DFT results

DFT (PBE) predicts that rock salt tin telluride (remark: doubtful: so small a gap may close between the k-points) has a calculated VBM–CBM gap of 0.05 eV. In experiments on it, the band gap is 0.3 eV (NaCl type). GW (G0W0 from PBE) predicts that InGaPAs (Pmm2) has a calculated VBM–CBM gap of 0.98 eV.